First-principles data

compound	space group	system	theory	remark	result
In8Te2Se3S3	-	freestanding sheet	r2SCAN	doubtful	valence band maximum below the vacuum level 5.76 eV
Ni5Sn	R32	neutral Ni vacancy (next to 10 Ni and 2 Sn), 24-atom cell	HSE12	doubtful: the cells may be in different spin or electronic states, so their differences needn't come from the stated change	average DOS within approximately ±0.4 eV of the Fermi level 0.224 states/eV per atom; spin polarization P close to the Fermi level -14.54 %; total spin moment ms of the cell 14.06 μ_B; max. atomic spin moment ms 0.950 μ_B
Li2InSbSe4(100) surface	#119	13.9 Å thick	r2SCAN	-	surface formation energy 0.25 J m⁻²
6R-CaSi2	#166	Sr_Ca center, 1 in every 8 substituted	HSE06	doubtful: it includes the strain energy of another functional's geometry	substitution energy E_sub 0.11 eV
Mg9LaRh3	P-1	neutral Mg vacancy (next to 1 La, 6 Mg and 3 Rh), 26-atom cell, from the pure elements	MACE-MPA-0 (machine-learned potential)	-	formation enthalpy 0.78 eV
CaPt4Ga6	#187	Hg_Ga center (5-fold site), 1 in every 18 substituted	HSE06	-	substitution energy E_sub 1.33 eV
Mg3SnSSe3	#8	-	PET-MAD-S 1.6 (machine-learned potential)	-	cell volume per atom 21.6 Å³ per atom
mu-Nb6Ni7	-	-	HSE06	-	average DOS within approximately ±0.4 eV of the Fermi level 0.823 states/eV per atom
Y2S2Se	#71	-	HSEsol	-	calculated band-gap energy 2.71 eV
Hf5Zn3	P4/mmm	neutral Hf vacancy (14-fold site), 32-atom cell	r2SCAN	-	average DOS within approximately ±0.4 eV of the Fermi level 0.663 states/eV per atom
delafossite CuGaO2	#166	Re_Ga center, with 7.69% rhenium	PBEsol	doubtful: the moment doesn't fit the electron count, so bands are partly filled on this k-mesh	total spin moment ms of the cell 2.518 μ_B; max. atomic spin moment ms 1.397 μ_B
CaRhSi	#129	Ni_Si center, 1 in every 8 substituted	BEEF-vdW	doubtful: it includes the strain energy of another functional's geometry	substitution energy E_sub 1.52 eV
CsMgBi	P4/nmm	-	PBEsol	-	CBM effective mass 0.08 m₀
Ba2InGa7	#115	V_Ba× center, supercell of 30 atoms	HSE06	-	average DOS within approximately ±0.4 eV of the Fermi level 0.264 states/eV per atom
Ta2Nb4As3P3	#5	As_Nb× center (site 3 of 3), supercell of 36 atoms	r2SCAN	doubtful: the moment doesn't fit the electron count, so bands are partly filled on this k-mesh	total spin moment ms of the cell 0.666 μ_B; max. atomic spin moment ms 0.151 μ_B
V7Co6(10-11) surface	#166	8.0 Å thick	PBEsol	-	vacuum work function 4.50 eV
Ba2SrIn2As2P2	Cm	-	PBEsol	-	heat of formation -0.83 eV/atom
Sc5AlN6(010) surface	#65	19.8 Å thick	r2SCAN	-	calculated band-gap energy 0.50 eV
Ba5Ca	#38	-	PBEsol	-	cell volume per atom 54.4 Å³ per atom
NiPd3Au2Zn2	#69	-	WC	doubtful: it includes the strain energy of another functional's geometry	formation energy referenced to the P4/mmm phases of Ni2AuZn and Pd2AuZn 17.69 meV atom⁻¹
Hf3TiSe4Te4	#156	Ta_Hf center (next to 3 Se and 3 Te), 1 in every 9 substituted	HSE06+D3(BJ)	doubtful: it includes the strain energy of another functional's geometry	substitution energy E_sub 2.17 eV
CsNa2Bi	#59	V_Na× center, 32-atom supercell, elemental reference states	optB88-vdW	doubtful: it includes the strain energy of another functional's geometry	formation enthalpy 1.02 eV
Zr2Ta2Rh	#139	-	BEEF-vdW	doubtful: it includes the strain energy of another functional's geometry	heat of formation -0.32 eV/atom
Cd4Zn3S7	#44	Sb_S center (site 4 of 7), 1 in every 14 substituted	GAM	doubtful: it includes the strain energy of another functional's geometry	substitution energy E_sub 2.68 eV
SrCrNiP2	#119	-	HSE06	-	calculated band-gap energy 0.00 eV
Pd4Au3	-	(001) film, about 10 Å thick ({110} on the underlying cubic axes), with Pt for the outermost Pd	PBEsol	-	calculated band-gap energy 0.00 eV
Zr6PdBi2	P31m	neutral Zr vacancy (14-fold site), 27-atom cell	optB88-vdW	-	average DOS within approximately ±0.4 eV of the Fermi level 0.920 states/eV per atom
GaSb	R-3m	neutral Ga-on-Sb antisite, 28-atom cell, Ga-rich	HSE06	doubtful: it includes the strain energy of another functional's geometry	formation enthalpy 0.97 eV
KRuO3	P21/c	(010) surface, 8.2 Å film	r2SCAN+D3(BJ)-ATM	-	valence band maximum below the vacuum level 4.39 eV
Sc2Cu2Zn3(100) surface	#12	12.5 Å thick	vdW-DF3-opt1	-	vacuum work function 3.69 eV
ullmannite-type IrBiTe	-	-	HSE06	-	calculated lowest direct band-gap energy E_dir 1.280 eV
Ti2Ge	#140	Al_Ge center, 1 in every 8 substituted	PBEsol+DMFT	-	maximum long-time d-shell magnetic moment in the paramagnetic phase 0.063 μ_B; maximum equal-time d-shell moment 1.653 μ_B